Calculated properties

Formula	Case	Theory	Remark	Result
the gas-phase protolysis Ir(cod)Cp + N2H4 → Ir(NH2NH)(cod) + CpH	cod: 1,5-cyclooctadiene	r2SCAN-D4//ωB97X-D3(BJ)	the same calculation in ωB97M-V missed its lab check on transition metals' reaction enthalpies	reaction enthalpy ΔHr (298 K) 125.4 kJ/mol
reaction of MoO₂Cl₂ with HBr to form MoO₂BrCl and HCl in the gas phase	-	ωB97M-V//ωB97X-D3(BJ)	this method missed its lab check on transition metals' reaction enthalpies	reaction enthalpy ΔHr (298 K) -3.7 kJ/mol; Gibbs free energy of reaction at 100 °C and 1 bar -5.4 kJ/mol; Gibbs free energy of reaction at 200 °C and 1 bar -5.8 kJ/mol; Gibbs free energy of reaction at 300 °C and 1 bar -6.2 kJ/mol; Gibbs free energy of reaction at 400 °C and 1 bar -6.6 kJ/mol
gas-phase protolysis Pt(CH2CHCH2)2 + CH3C(O)OH → Pt(CH2CHCH2)(CH3C(O)O) + CH3CHCH2	-	PW6B95-D3(BJ)//ωB97X-D3(BJ)	the same calculation in ωB97M-V missed its lab check on transition metals' reaction enthalpies	reaction enthalpy ΔHr (298 K) -10.3 kJ/mol
gas-phase abstraction Al(CH3CH(CH3)O)(CH3)2 + O → Al(CH3CH(CH3)O)(CH2)(CH3) + OH	-	ωB97M-V//ωB97X-D3(BJ)	-	reaction enthalpy ΔHr (298 K) -15.3 kJ/mol; Gibbs free energy of reaction at 100 °C and 1 bar -22.9 kJ/mol; Gibbs free energy of reaction at 200 °C and 1 bar -25.5 kJ/mol; Gibbs free energy of reaction at 300 °C and 1 bar -28.1 kJ/mol; Gibbs free energy of reaction at 400 °C and 1 bar -30.9 kJ/mol
gas-phase oxidative addition Rh(MeCp) + CH4 → RhH(MeCp)(CH3)	-	r2SCAN-D4//ωB97X-D3(BJ)	the same calculation in ωB97M-V missed its lab check on transition metals' reaction enthalpies	reaction enthalpy ΔHr (298 K) -99.5 kJ/mol
gas-phase reaction MoH2Cp2 + Si(OOH)(OSiH3)3 → MoH(OOSi(OSiH3)3)Cp2 + H2	second reactant: a molecular model of a hydroperoxide; surface modeled: silica	r2SCAN-D4//ωB97X-D3(BJ)	not checked against measurements	reaction enthalpy ΔHr (298 K) -56.2 kJ/mol
reaction of Ti(OH)Cl₃ with H₂O to form Ti(OH)₂Cl₂ and HCl in the gas phase	-	r2SCAN-D4//ωB97X-D3(BJ)	the same calculation in ωB97M-V missed its lab check on transition metals' reaction enthalpies	reaction enthalpy ΔHr (298 K) 14.4 kJ/mol
the gas-phase oxidative addition NiCl2 + SiH2Cl2 → NiH(SiHCl2)Cl2	-	PW6B95-D3(BJ)//ωB97X-D3(BJ)	the same calculation in ωB97M-V missed its lab check on transition metals' reaction enthalpies; spin-contaminated; a species has a lower, rearranged form; a species is a high-lying singlet, not what would really form	reaction enthalpy ΔHr (298 K) 163.0 kJ/mol
homogeneous gas reaction in which WOF₄ and SiCl(CH₃)₃ swap ligands to yield WOClF₃ and SiF(CH₃)₃	-	PBE0-D3(BJ)//ωB97X-D3(BJ)	not checked against measurements	reaction enthalpy ΔHr (298 K) -12.6 kJ/mol
RuCl₂(CO)₂ + SiH₂Cl₂ → RuH(SiHCl₂)Cl₂(CO)₂ (gas phase, oxidative addition)	-	r2SCAN-D4//ωB97X-D3(BJ)	the same calculation in ωB97M-V missed its lab check on transition metals' reaction enthalpies; a species has a lower, rearranged form; a species has a lower isomer	reaction enthalpy ΔHr (298 K) -49.2 kJ/mol
reaction of SnCl₂ with CH₃SH to form Sn(CH₃S)Cl and HCl in the gas phase	-	CCSD(T)//ωB97X-D3(BJ)	-	reaction enthalpy ΔHr (298 K) 29.2 kJ/mol
gas-phase silylation Ni(EtCp)2 + SiH4 → Ni(EtCp)(SiH3) + EtCpH	EtCpH: 1-ethylcyclopentadiene	PW6B95-D3(BJ)//ωB97X-D3(BJ)	not checked against measurements	reaction enthalpy ΔHr (298 K) 144.4 kJ/mol
reaction of SiH(CH₃)₂(OH) with H₂O to form SiH(CH₃)(OH)₂ and CH₄ in the gas phase	-	PBE0-D3(BJ)//ωB97X-D3(BJ)	-	reaction enthalpy ΔHr (298 K) -106.3 kJ/mol
homogeneous gas reaction in which RuF₅ and TiCl₄ swap ligands to yield RuClF₄ and TiCl₃F	-	CCSD(T)//ωB97X-D3(BJ)	not checked against measurements	reaction enthalpy ΔHr (298 K) -86.5 kJ/mol
IrCl(CO)₃ + CH₃CH₂I → Ir(C₂H₅)ClI(CO)₃ (gas phase, oxidative addition)	-	r2SCAN-D4//ωB97X-D3(BJ)	the same calculation in ωB97M-V missed its lab check on transition metals' reaction enthalpies	reaction enthalpy ΔHr (298 K) -50.7 kJ/mol
the gas-phase ligand exchange Ru(CH3)Cp(CO)2 + Zn(C2H5)2 → Ru(C2H5)Cp(CO)2 + Zn(C2H5)(CH3)	-	ωB97M-V//ωB97X-D3(BJ)	not checked against measurements	reaction enthalpy ΔHr (298 K) -16.7 kJ/mol; Gibbs free energy of reaction at 100 °C and 1 bar -17.4 kJ/mol; Gibbs free energy of reaction at 200 °C and 1 bar -17.6 kJ/mol; Gibbs free energy of reaction at 300 °C and 1 bar -17.7 kJ/mol; Gibbs free energy of reaction at 400 °C and 1 bar -17.9 kJ/mol
reaction of TiFI₃ with HI to form TiI₄ and HF in the gas phase	-	CCSD(T)//ωB97X-D3(BJ)	the same calculation in ωB97M-V missed its lab check on transition metals' reaction enthalpies	reaction enthalpy ΔHr (298 K) 11.7 kJ/mol
homogeneous gas reaction in which SiHCl₃ and BBr₃ swap ligands to yield SiBrCl₃ and BHBr₂	-	r2SCAN-D4//ωB97X-D3(BJ)	not checked against measurements	reaction enthalpy ΔHr (298 K) -16.0 kJ/mol
the gas-phase ligand exchange Ta((CH3)3CN)(N(CH3)2)3 + Al(CH3)2Cl → Ta((CH3)3CN)(N(CH3)2)2Cl + Al(N(CH3)2)(CH3)2	-	r2SCAN-D4//ωB97X-D3(BJ)	not checked against measurements	reaction enthalpy ΔHr (298 K) -21.2 kJ/mol
homogeneous gas reaction in which BHCl₂ and SiH₄ swap ligands to yield BH₂Cl and SiH₃Cl	-	r2SCAN-D4//ωB97X-D3(BJ)	not checked against measurements	reaction enthalpy ΔHr (298 K) 7.2 kJ/mol
gas-phase protolysis Ni(CH2CHCH2)Cp + HBr → NiCpBr + CH3CHCH2	-	CCSD(T)//ωB97X-D3(BJ)	the same calculation in ωB97M-V missed its lab check on transition metals' reaction enthalpies; a large T1 diagnostic	reaction enthalpy ΔHr (298 K) -34.1 kJ/mol
gas-phase ligand exchange via proton transfer WBr₅ + (CH₃)₂NNH₂ → W(CH₃N(CH₃)NH)Br₄ + HBr	-	r2SCAN-D4//ωB97X-D3(BJ)	the same calculation in ωB97M-V missed its lab check on transition metals' reaction enthalpies; strong spin-orbit coupling is left out	reaction enthalpy ΔHr (298 K) -49.2 kJ/mol
protolysis of Al(CH₃CH(CH₃)O)(CH₃O)(CH₃) by CH₃OH in the gas phase, giving Al(CH₃CH(CH₃)O)(CH₃O)₂ and CH₄	-	CCSD(T)//ωB97X-D3(BJ)	-	reaction enthalpy ΔHr (298 K) -131.6 kJ/mol
gas-phase abstraction Mo((CH3)3CN)2Cl2 + H → Mo((CH3)3CN)2Cl + HCl	-	PBE0-D3(BJ)//ωB97X-D3(BJ)	the same calculation in ωB97M-V missed its lab check on transition metals' reaction enthalpies	reaction enthalpy ΔHr (298 K) -11.7 kJ/mol
gas-phase reaction MoCp2 + B(OH)(OSiH3)2 → MoH(OB(OSiH3)2)Cp2	second reactant: a molecular model of boron's hydroxyl; surface modeled: silica	r2SCAN-D4//ωB97X-D3(BJ)	not checked against measurements	reaction enthalpy ΔHr (298 K) -122.0 kJ/mol
gas-phase ligand exchange via proton transfer NbI₅ + CH₃CH(CH₃)OH → Nb(CH₃CH(CH₃)O)I4 + HI	-	PW6B95-D3(BJ)//ωB97X-D3(BJ)	the same calculation in ωB97M-V missed its lab check on transition metals' reaction enthalpies	reaction enthalpy ΔHr (298 K) -43.7 kJ/mol
abstraction reaction H + Cu(Me-amd) → H₂ + Cu(CH₃NC(CH₂)NCH₃) (gas phase)	Me-amd: N,N'-dimethylacetamidinate	r2SCAN-D4//ωB97X-D3(BJ)	the same calculation in ωB97M-V missed its lab check on transition metals' reaction enthalpies	reaction enthalpy ΔHr (298 K) -50.7 kJ/mol
the gas-phase ligand exchange WO(CH3)3F + Al(CH3)3 → WO(CH3)4 + Al(CH3)2F	-	CCSD(T)//ωB97X-D3(BJ)	not checked against measurements	reaction enthalpy ΔHr (298 K) -6.8 kJ/mol
the gas-phase oxidative addition Ru(cymene) + CH4 → RuH(cymene)(CH3)	cymene: p-cymene	PBE0-D3(BJ)//ωB97X-D3(BJ) (ωB97X-V for some structures)	the same calculation in ωB97M-V missed its lab check on transition metals' reaction enthalpies	reaction enthalpy ΔHr (298 K) -84.3 kJ/mol
gas-phase ligand exchange MoH2(EtCp)2 + AlCl3 → MoH(EtCp)2Cl + AlHCl2	-	PW6B95-D3(BJ)//ωB97X-D3(BJ)	not checked against measurements	reaction enthalpy ΔHr (298 K) 73.0 kJ/mol
MoF₅ + SiCl₃ → MoF₄ + SiCl₃F (abstraction, gas phase)	-	ωB97M-V//ωB97X-D3(BJ)	this method missed its lab check on transition metals' reaction enthalpies	reaction enthalpy ΔHr (298 K) -267.6 kJ/mol; Gibbs free energy of reaction at 100 °C and 1 bar -264.6 kJ/mol; Gibbs free energy of reaction at 200 °C and 1 bar -263.6 kJ/mol; Gibbs free energy of reaction at 300 °C and 1 bar -262.6 kJ/mol; Gibbs free energy of reaction at 400 °C and 1 bar -261.5 kJ/mol
gas-phase protolysis SiH(N(CH3)2)3 + N2H4 → SiH(N(CH3)2)2(NHNH2) + HN(CH3)2	-	PBE0-D3(BJ)//ωB97X-D3(BJ)	-	reaction enthalpy ΔHr (298 K) 2.5 kJ/mol